DFT results

When triclinic C$_2$H$_8$Cl$_3$CuN (space group #2) is calculated with r2SCAN+rVV10, the average QTAIM atomic volume of N is 10.2 Å^3, the average QTAIM atomic volume of H is 5.3 Å^3, the average QTAIM atomic volume of Cu is 11.7 Å^3, the average QTAIM atomic volume of C is 9.5 Å^3 and the average QTAIM atomic volume of Cl is 29.1 Å^3.
We ran r²SCAN on La4RhPt3 (space group Pmm2) and found that its mean net atomic charge of La from Bader analysis is 1.45 e, its mean net atomic charge of Rh from Bader analysis is -1.32 e and its mean net atomic charge of Pt from Bader analysis is -1.50 e.
We ran r2SCAN+rVV10 on triclinic C$_{11}$H$_{12}$N$_4$O (space group #2) and found that its electron occupation of the 2p subshell per nitrogen atom is 3.5 and its occupied N 2p band centre relative to the VBM is -4.50 eV.
When monoclinic Ag$_2$Br$_8$ReTl (space group #10) is calculated with r2SCAN+rVV10 shifted to the HSE06 gap, the refractive index at 589 nm for light polarized along b is 1.15, the refractive index at 589 nm at 30° to the c axis is 1.85 and the refractive index at 589 nm for light polarized at 36° to a is 2.41.
We ran r2SCAN+rVV10 on Sn-119 Moessbauer spectrometry of rhombohedral AgSnTe$_2$ (space group #166) and found that its isomer shift (IS) at the Sn site relative to CaSnO$_3$ or SnO$_2$ is 2.77 mm/s, its electric quadrupole splitting at the tin nucleus is -0.01 mm/s, its V$_{zz}$(Sn) is 0.141 ×10²¹ V/m² and its η$_Q$(Sn) is 0.00.
When cubic AuGeZn (space group #216) is calculated with r²SCAN, the formation energy from the elements is -0.06 eV per atom.
When rhombohedral AlBa$_2$Cu (space group #160) is calculated with r2SCAN+rVV10, the V$_{zz}$(Cu) is 5.56 ×10²¹ V/m², the η$_Q$(Cu) is 0.00, the Cu NQCC (absolute value) is 29.6 MHz, the Cu NQR frequency ν$_{NQR}$ (highest line) is 14.8 MHz, the V$_{zz}$(Al) is 0.95 ×10²¹ V/m² and the η$_Q$(Al) is 0.00.
When monoclinic Bi$_3$Ge$_2$Pt$_4$ (space group #12) is calculated with r²SCAN, the unscreened Drude ħω_p is 4.78 eV, the unscreened plasma energy (minimum over polarisation directions) is 3.15 eV, the lowest plasmon energy is 17.57 eV, the LSPR quality factor −ε′/ε″ (λ = 633 nm) is 0.15, the total solar absorptance of an opaque surface is 36 % and the luminous transmittance of a 10 nm thick film is 17 %.
We ran r²SCAN on tetragonal MnPdPt$_2$ (space group #123) and found that its electron occupation of the 3d subshell per manganese atom is 5.5, its E$_F$-referenced center of mass of the occupied Mn 3d partial DOS is -2.79 eV, its electron occupation of the 4d subshell per palladium atom is 9.3, its E$_F$-referenced center of mass of the occupied Pd 4d partial DOS is -3.07 eV, its electron occupation of the 5d subshell per platinum atom is 9.0 and its E$_F$-referenced center of mass of the occupied Pt 5d partial DOS is -3.20 eV.
When monoclinic AuKTe$_3$ (space group #15) is calculated with r2SCAN+rVV10, the electron occupation of the 5p subshell per tellurium atom is 4.3 and the occupied Te 5p band centre relative to the VBM is -2.52 eV.
We ran r²SCAN on monoclinic CoFeS$_4$ (space group #10) and found that its imaginary dielectric function ε$_2$ (interband only) at 0.5 eV is 13, its imaginary dielectric function ε$_2$ (interband only) at 0.75 eV is 11, its imaginary dielectric function ε$_2$ (interband only) at 1 eV is 6.4, its imaginary dielectric function ε$_2$ (interband only) at 1.25 eV is 5.0, its imaginary dielectric function ε$_2$ (interband only) at 1.5 eV is 6.9 and its imaginary dielectric function ε$_2$ (interband only) at 2 eV is 9.5.
When orthorhombic Ca$_3$GePd$_3$ (space group #63) is calculated with r²SCAN, the imaginary dielectric function ε$_2$ (interband only) at 0.5 eV is 84, the imaginary dielectric function ε$_2$ (interband only) at 0.75 eV is 52, the imaginary dielectric function ε$_2$ (interband only) at 1 eV is 32, the imaginary dielectric function ε$_2$ (interband only) at 1.25 eV is 22, the imaginary dielectric function ε$_2$ (interband only) at 1.5 eV is 17 and the imaginary dielectric function ε$_2$ (interband only) at 2 eV is 8.9.
We ran r²SCAN on tetragonal CuRh$_3$Sr$_2$Zn$_4$ (space group #115) and found that its Drude plasma frequency is 3.86 eV, its RMS Fermi velocity is 5.75 ×10⁵ m/s, its resistivity–mean free path product (ρλ) is 19.6 ×10⁻¹⁶ Ω m², its lowest plasma frequency ω$_p$ is 3.50 eV, its maximum plasma energy ħω_p is 4.03 eV and its best-axis ρλ is 18.7 ×10⁻¹⁶ Ω m².
When Sc8Ag2Zn (space group C2/m) is calculated with r²SCAN, the real permittivity ε′ at 633 nm is -1.9 and the ε$_2$ at 633 nm is 15.
When rhombohedral GeS (space group #160) is calculated with r2SCAN+rVV10, the S NQCC (absolute value) is 3.64 MHz and the S NQR frequency ν$_{NQR}$ (highest line) is 1.82 MHz.
When rhombohedral BaCr$_2$NiO$_8$ (space group #148) is calculated with r2SCAN+U, the local magnetic moment on Ni is 1.69 μ_B and the local magnetic moment on Cr is 0.04 μ_B.